RhAl (Pm-3m), In migration by the vacancy mechanism, on Rh's site, paired with a vacancy of Rh / DFT (r2SCAN) (remark: this method missed its lab check; may not be converged with the cell's size; an upper bound) / activation energy of diffusion at a fixed vacancy concentration: 3.22 eV
orthorhombic titanium monosilicide (Pnma), Ta diffusing by the vacancy mechanism, on Ti's site, paired with a vacancy of Ti, axes b < c < a / DFT (r2SCAN) (remark: this method missed its lab check) / activation energy of diffusion at a fixed vacancy concentration: 3.96 eV
V2N (P-31m), Cd migration by the vacancy mechanism, on V's site, paired with a vacancy of V / DFT (r2SCAN) (remark: this method missed its lab check) / activation energy of diffusion at a fixed vacancy concentration: 2.25 eV
orthorhombic dinickel silicide (Pnma), Pt diffusing by the vacancy mechanism, on Ni's site, paired with a vacancy of Ni, axes b < a < c / optB86b-vdW on r2SCAN geometries (remark: the same calculation in r2SCAN missed its lab check) / activation energy of diffusion at a fixed vacancy concentration: 1.12 eV
hexagonal AlCTa2 (P6_3/mmc), Re diffusing by the vacancy mechanism, on Al's site, paired with a vacancy of Al / RPBE on r2SCAN geometries (remark: the same calculation in r2SCAN missed its lab check) / activation energy of diffusion at a fixed vacancy concentration: 1.30 eV
Ru2Al3 (I4/mmm), Ta migration by the vacancy mechanism, on Al's site, paired with a vacancy of Al / optB86b-vdW on r2SCAN geometries (remark: the same calculation in r2SCAN missed its lab check; a lower, disordered structure isn't counted) / activation energy of diffusion at a fixed vacancy concentration: 1.32 eV
RuSi (Pm-3m), Li migration by the vacancy mechanism, on Ru's site, paired with a vacancy of Ru / optB86b-vdW on r2SCAN geometries (remark: the same calculation in r2SCAN missed its lab check; an upper bound; sensitive to the numerical settings) / activation energy of diffusion at a fixed vacancy concentration: 3.50 eV
hexagonal AlNTi2 (P6_3/mmc), Ir diffusing by the vacancy mechanism, on Al's site, paired with a vacancy of Al / DFT (r2SCAN) (remark: this method missed its lab check) / activation energy of diffusion at a fixed vacancy concentration: 0.88 eV
OsAl (Pm-3m), Na migration by the vacancy mechanism, on Os's site, paired with a vacancy of Os / optB86b-vdW on r2SCAN geometries (remark: the same calculation in r2SCAN missed its lab check; an upper bound) / activation energy of diffusion at a fixed vacancy concentration: 2.49 eV
hexagonal titanium diboride (P6/mmm), Cd diffusing by the vacancy mechanism, on Ti's site, paired with a vacancy of Ti / PBEsol on r2SCAN geometries (remark: the same calculation in r2SCAN missed its lab check; may not be converged with the cell's size) / activation energy of diffusion at a fixed vacancy concentration: 5.46 eV
Ta2C (P-3m1), Ga migration by the vacancy mechanism, on Ta's site, paired with a vacancy of Ta / optB86b-vdW on r2SCAN geometries (remark: the same calculation in r2SCAN missed its lab check) / activation energy of diffusion at a fixed vacancy concentration: 2.72 eV
trigonal Al3Ni2 (P-3m1), Hf diffusing by the vacancy mechanism, on Al's site, paired with a vacancy of Al / RPBE on r2SCAN geometries (remark: the same calculation in r2SCAN missed its lab check; an upper bound) / activation energy of diffusion at a fixed vacancy concentration: 0.50 eV